{"formula": "Ti-doped wurtzite Al₀.₆₇Sc₀.₃₃N with Ti on 6.25% of cation sites and charge-compensating vacancies on 2.08% of cation sites", "case": "σ = 0, single SQS configuration, Al₂₈Sc₁₆Ti₃N₄₈", "xc": "r2SCAN+rVV10", "remark": "this method missed its lab check", "optical permittivity perpendicular to c": 5.29, "optical permittivity along c": 5.60}
{"formula": "wz-Al₀.₇₅Sc₀.₂₅N with a cation-site Lu concentration of 2.08%", "case": "σ = 0, single SQS configuration, Al₃₅Sc₁₂LuN₄₈", "xc": "r2SCAN", "remark": "the same calculation in r2SCAN+rVV10 missed its lab check", "optical permittivity perpendicular to c": 4.83, "optical permittivity along c": 5.03}
{"formula": "wz-AlN with a cation-site Gd concentration of 33.3%", "case": "(0001) epitaxial film, 0% biaxial strain, alloy modeled by one Al₃₂Gd₁₆N₄₈ SQS", "xc": "r2SCAN+rVV10", "remark": "this method missed its lab check", "optical permittivity perpendicular to c": 5.44, "optical permittivity along c": 5.48}
{"formula": "wurtzite Al0.67Sc0.33N with La on 8.33% of the cation sites", "case": "(0001) film at +3% biaxial strain, one quasi-random Al28Sc16La4N48 cell", "xc": "PBEsol", "remark": "the same calculation in r2SCAN+rVV10 missed its lab check", "optical permittivity perpendicular to c": 6.02, "optical permittivity along c": 6.31}
{"formula": "wz-AlN with a cation-site B concentration of 2.08%", "case": "σ = 0, single SQS configuration, Al₄₇BN₄₈", "xc": "PBEsol", "remark": "the same calculation in r2SCAN+rVV10 missed its lab check", "optical permittivity perpendicular to c": 4.56, "optical permittivity along c": 4.79}
{"formula": "magnesium- and zirconium-codoped wurtzite AlN, with 16.7% and 16.7% of cation sites occupied, respectively", "case": "(0001) epitaxial film, +2% biaxial strain, alloy modeled by one Al₃₂Mg₈Zr₈N₄₈ SQS", "xc": "r2SCAN", "remark": "the same calculation in r2SCAN+rVV10 missed its lab check", "optical permittivity perpendicular to c": 4.94, "optical permittivity along c": 5.17}
{"formula": "hexagonal wurtzite Al₀.₇₅Sc₀.₂₅N with a cation-site Si fraction of 8.33% and an anion-site C fraction of 8.33%", "case": "σ = 0, single SQS configuration, Al₃₂Sc₁₂Si₄C₄N₄₄", "xc": "LDA", "remark": "the same calculation in r2SCAN+rVV10 missed its lab check", "optical permittivity perpendicular to c": 5.44, "optical permittivity along c": 5.72}
{"formula": "selenium-substituted ZnO in the wurtzite structure at an anion-site concentration of 2.08%", "case": "supercell of Zn₄₈O₄₇Se, σij = 0 for all components", "xc": "r2SCAN", "remark": "the same calculation in r2SCAN+rVV10 missed its lab check", "optical permittivity perpendicular to c": 4.43, "optical permittivity along c": 4.51}
{"formula": "vacancy-compensated Ca-doped wurtzite Al₀.₆₇Sc₀.₃₃N (Ca on 12.5% of cation sites, vacancies on 4.17% of N sites)", "case": "σ = 0, single SQS configuration, Al₂₆Sc₁₆Ca₆N₄₆", "xc": "r2SCAN+rVV10", "remark": "this method missed its lab check", "optical permittivity perpendicular to c": 5.19, "optical permittivity along c": 5.49}
{"formula": "wz-AlN with a cation-site Sc concentration of 33.3%", "case": "(0001) epitaxial film, -1% biaxial strain, alloy modeled by one Al₃₂Sc₁₆N₄₈ SQS", "xc": "r2SCAN", "remark": "the same calculation in r2SCAN+rVV10 missed its lab check", "optical permittivity perpendicular to c": 4.93, "optical permittivity along c": 5.16}
{"formula": "calcium- and hafnium-codoped wurtzite AlN, with 16.7% and 16.7% of cation sites occupied, respectively", "case": "(0001) epitaxial film, -1% biaxial strain, alloy modeled by one Al₃₂Ca₈Hf₈N₄₈ SQS", "xc": "r2SCAN", "remark": "the same calculation in r2SCAN+rVV10 missed its lab check", "optical permittivity perpendicular to c": 4.92, "optical permittivity along c": 5.08}
{"formula": "wz-AlN with a cation-site Sc concentration of 41.7%", "case": "(0001) epitaxial film, -2% biaxial strain, alloy modeled by one Al₂₈Sc₂₀N₄₈ SQS", "xc": "r2SCAN+rVV10", "remark": "this method missed its lab check", "optical permittivity perpendicular to c": 5.12, "optical permittivity along c": 5.34}
{"formula": "Y-substituted wurtzite AlN (16.7% of all cation sites) with neighboring c-plane cation layers filled one by one", "case": "supercell of Al₄₀Y₈N₄₈, σij = 0 for all components", "xc": "HSE06", "remark": "the same calculation in r2SCAN+rVV10 missed its lab check", "optical permittivity perpendicular to c": 4.71, "optical permittivity along c": 4.62}
{"formula": "zinc- and tungsten-codoped wurtzite GaN, with 6.25% and 2.08% of cation sites occupied, respectively", "case": "σ = 0, single SQS configuration, Ga₄₄Zn₃WN₄₈", "xc": "HSE06", "remark": "the same calculation in r2SCAN+rVV10 missed its lab check", "optical permittivity perpendicular to c": 5.23, "optical permittivity along c": 5.40}
{"formula": "calcium- and titanium-codoped wurtzite AlN, with 16.7% and 16.7% of cation sites occupied, respectively", "case": "(0001) epitaxial film, -3% biaxial strain, alloy modeled by one Al₃₂Ca₈Ti₈N₄₈ SQS", "xc": "r2SCAN+rVV10", "remark": "this method missed its lab check", "optical permittivity perpendicular to c": 5.16, "optical permittivity along c": 5.36}
{"formula": "calcium- and titanium-codoped wurtzite AlN, with 8.33% and 8.33% of cation sites occupied, respectively", "case": "(0001) epitaxial film, -3% biaxial strain, alloy modeled by one Al₄₀Ca₄Ti₄N₄₈ SQS", "xc": "PBEsol", "remark": "the same calculation in r2SCAN+rVV10 missed its lab check", "optical permittivity perpendicular to c": 5.11, "optical permittivity along c": 5.48}
{"formula": "hexagonal wurtzite Al₀.₇₅Sc₀.₂₅N with a cation-site Be fraction of 2.08% and an anion-site O fraction of 2.08%", "case": "σ = 0, single SQS configuration, Al₃₅Sc₁₂BeN₄₇O", "xc": "r2SCAN+rVV10", "remark": "this method missed its lab check", "optical permittivity perpendicular to c": 4.75, "optical permittivity along c": 4.98}
{"formula": "wurtzite GaN with La on 33.3% of the cation sites", "case": "(0001) film at +1% biaxial strain, one quasi-random Ga32La16N48 cell", "xc": "r2SCAN+rVV10", "remark": "this method missed its lab check", "optical permittivity perpendicular to c": 6.90, "optical permittivity along c": 6.82}
{"formula": "zinc- and germanium-codoped wurtzite AlN, with 12.5% and 12.5% of cation sites occupied, respectively", "case": "σ = 0, single SQS configuration, Al₃₆Zn₆Ge₆N₄₈", "xc": "r2SCAN", "remark": "the same calculation in r2SCAN+rVV10 missed its lab check", "optical permittivity perpendicular to c": 4.55, "optical permittivity along c": 4.76}
{"formula": "wz-GaN with a cation-site In concentration of 33.3%", "case": "(0001) epitaxial film, +2% biaxial strain, alloy modeled by one Ga₃₂In₁₆N₄₈ SQS", "xc": "r2SCAN", "remark": "the same calculation in r2SCAN+rVV10 missed its lab check", "optical permittivity perpendicular to c": 6.37, "optical permittivity along c": 6.43}
{"formula": "magnesium- and zirconium-codoped wurtzite AlN, with 16.7% and 16.7% of cation sites occupied, respectively", "case": "σ = 0, single SQS configuration, Al₃₂Mg₈Zr₈N₄₈", "xc": "PBEsol", "remark": "the same calculation in r2SCAN+rVV10 missed its lab check", "optical permittivity perpendicular to c": 5.39, "optical permittivity along c": 5.67}
{"formula": "wz-Al₀.₇₅Sc₀.₂₅N with a cation-site La concentration of 8.33%", "case": "(0001) epitaxial film, +1% biaxial strain, alloy modeled by one Al₃₂Sc₁₂La₄N₄₈ SQS", "xc": "LDA", "remark": "the same calculation in r2SCAN+rVV10 missed its lab check", "optical permittivity perpendicular to c": 5.75, "optical permittivity along c": 5.93}
{"formula": "wurtzite ZnO with Ca on 8.33% of the cation sites", "case": "(0001) film at -2% biaxial strain, one quasi-random Zn44Ca4O48 cell", "xc": "PBEsol", "remark": "the same calculation in r2SCAN+rVV10 missed its lab check", "optical permittivity perpendicular to c": 4.84, "optical permittivity along c": 5.00}
{"formula": "magnesium- and silicon-codoped wurtzite AlN, with 16.7% and 16.7% of cation sites occupied, respectively", "case": "(0001) epitaxial film, 0% biaxial strain, alloy modeled by one Al₃₂Mg₈Si₈N₄₈ SQS", "xc": "LDA", "remark": "the same calculation in r2SCAN+rVV10 missed its lab check", "optical permittivity perpendicular to c": 4.51, "optical permittivity along c": 4.73}